[CAM-B3LYP] ordered MgS0.5Te0.5 (space group P3m1, trigonal), (0001) plane strained biaxially by +2.25%: lowest optical phonon at the zone centre (negative if imaginary) = 74.98 cm⁻¹
[PET-OMAD-S (machine-learned potential)] Lu3TlC (space group Pm-3m, cubic), in the La3TlC lattice: lowest optical phonon at the zone centre (negative if imaginary) = 25.53 cm⁻¹